Simulation summary

Calculations on Rb3YTh2Te6 (C2/m) with r2SCAN+rVV10 yield a states at Fermi level with spin-orbit coupling of 0.54 per eV per atom.
With r2SCAN, we obtain for SrPtGe (P213, cubic) a states at Fermi level with spin-orbit coupling of 0.18 per eV per atom.